Computed values

When Rh2O3(II)-type indium(III) oxide (010) (11.1-Å-thick slab) is calculated with PBEsol, the mean nearest-neighbour (NN) spacing is 2.117 angstrom, the film thickness measured between the outermost atomic centers is 10.55 angstrom and the closest atom–atom distance is 2.022 angstrom.